Simulation summary

Calculations on Be on Ga's site next to a vacancy of Ga in wurtzite GaN (P63mc) (charge -2, spin 1, about C1 symmetry, nucleus: Ga with 4 N at 1.92 to 1.99 Å, 3.74 Å from the atom with the most spin) with HSE06 hybrid DFT (remark: the isotropic part lacks core polarization) yield a ⁶⁹Ga principal hyperfine coupling constant (smallest in magnitude) of -47.9 MHz, a gallium-69 hyperfine parameter along the principal axis of second-strongest coupling of -48.9 MHz and a ⁶⁹Ga principal hyperfine coupling constant (largest in magnitude) of -49.4 MHz.